First-principles data

Compound, Symmetry, Functional, 1D u_rms(Zr) at 0 K [Å], 1D u_rms(Co) at 0 K [Å], 1D u_rms(Ge) at 0 K [Å]
Co16Ge7Zr6, Fm-3m, r²SCAN, 0.035, 0.038, 0.036